Computed values

compound  space group  system  theory  remark  result
silicon  -  complex formed by a substitutional aluminum impurity and a substitutional indium impurity (Al_Si–In_Si), charge -1, spin 1/2, about C3v symmetry, nucleus: In with 3 Si at 2.52 Å and 1 Al at 2.71 Å, part of the defect, 2.71 Å from the atom with the most spin  DD-PBE0 on HSE06 geometries  -  net unpaired spin inside the atomic Voronoi polyhedron 0.232 electrons
HfO2  Pca21  vacancy of Hf, charge -3, spin 1/2, about C1 symmetry, nucleus: Hf with 7 O at 2.00 to 2.31 Å, 4.15 Å from the atom with the most spin  DD-PBE0 on HSE06 geometries  this charge is never the stable one; the electron may be partly the host's own  net unpaired spin inside the atomic Voronoi polyhedron 0.007 electrons
4H-silicon carbide  -  native silicon interstitial (Si_i), 4H polytype, charge -1, spin 1/2, about C1 symmetry, nucleus: Si with 4 C at 1.88 to 1.92 Å, 2.91 Å from the atom with the most spin  PBEsol on HSE06 geometries  this charge is never the stable one  net unpaired spin inside the atomic Voronoi polyhedron 0.042 electrons
monoclinic zirconium dioxide  P21/c, #14  complex formed by substitutional fluorine on the oxygen site and an oxygen monovacancy (F_O–V_O), charge 0, spin 1/2, on the O site with 4 Zr at a mean 2.21 Å and the O site with 3 Zr at a mean 2.09 Å, about C1 symmetry, nucleus: Zr with 6 O at 2.04 to 2.31 Å, 3.33 Å from the atom with the most spin  PBEsol on HSE06 geometries  -  net unpaired spin inside the atomic Voronoi polyhedron 0.070 electrons
orthorhombic disilicon dinitride oxide  Cmc21, #36  substitutional zinc on the silicon site (Zn_Si), charge +1, spin 3/2, about C1 symmetry, nucleus: Si with 1 O at 1.61 Å and 3 N at 1.70 to 1.75 Å, 3.36 Å from the atom with the most spin, mean of 3 alike  PBEsol on HSE06 geometries  not fully relaxed  net unpaired spin inside the atomic Voronoi polyhedron 0.002 electrons
beta-silicon nitride  -  interstitial iron atom (Fe_i), charge 0, spin 1, about S6 symmetry, nucleus: Si with 4 N at 1.73 to 1.74 Å, 5.76 Å from the atom with the most spin, mean of 6 alike  HSE06  -  net unpaired spin inside the atomic Voronoi polyhedron -0.001 electrons
gallium nitride  -  complex formed by substitutional silicon on the gallium site and a gallium monovacancy (Si_Ga–V_Ga), charge -1, spin 1/2, about C1 symmetry, nucleus: Si with 4 N at 1.69 to 1.81 Å, part of the defect, 5.15 Å from the atom with the most spin  DD-PBE0 on HSE06 geometries  -  net unpaired spin inside the atomic Voronoi polyhedron 0.000 electrons
alpha-Al2O3  R-3c  interstitial Al, charge 0, spin 1/2, about C3 symmetry, nucleus: O with 3 Al at 1.75 to 1.80 Å, 2.94 Å from the atom with the most spin, mean of 3 alike  r2SCAN on HSE06 geometries  the state is in doubt  net unpaired spin inside the atomic Voronoi polyhedron 0.050 electrons
rutile tin dioxide  P42/mnm, #136  tin monovacancy (V_Sn), charge -2, spin 1, about Ci symmetry, nucleus: Sn with 6 O at 2.02 to 2.08 Å, 2.07 Å from the atom with the most spin, mean of 2 alike  HSE06  this charge is never the stable one  net unpaired spin inside the atomic Voronoi polyhedron -0.007 electrons; integrated s spin density inside the atomic PAW sphere -0.005 electrons; p-orbital spin population in the atom's PAW sphere -0.008 electrons; f-electron spin density integrated over the atomic PAW sphere 0.003 electrons
HfSiO4  I41/amd  vacancy of O, charge -1, spin 1/2, about Cs symmetry, nucleus: Si with 4 O at 1.59 to 1.64 Å, 3.16 Å from the atom with the most spin  HSE06  this charge is never the stable one  net unpaired spin inside the atomic Voronoi polyhedron 0.008 electrons; integrated s spin density inside the atomic PAW sphere 0.003 electrons; p-orbital spin population in the atom's PAW sphere 0.004 electrons; Nd↑ − Nd↓ in the atom's PAW sphere 0.001 electrons
alpha-quartz silica  -  substitutional rhenium on the silicon site (Re_Si), charge -1, spin 2, about C2 symmetry, nucleus: Re with 4 O at 1.95 to 1.98 Å, part of the defect and with the most spin  HSE06  the ground state is unsure  net unpaired spin inside the atomic Voronoi polyhedron 3.168 electrons; integrated s spin density inside the atomic PAW sphere 0.092 electrons; p-orbital spin population in the atom's PAW sphere 0.046 electrons; Nd↑ − Nd↓ in the atom's PAW sphere 2.897 electrons
zircon-type ZrSiO4  -  silicon monovacancy (V_Si), charge -1, spin 1/2, about C1 symmetry, nucleus: Si with 4 O at 1.62 to 1.63 Å, 2.94 Å from the atom with the most spin  PBEsol on HSE06 geometries  the state is in doubt  net unpaired spin inside the atomic Voronoi polyhedron 0.000 electrons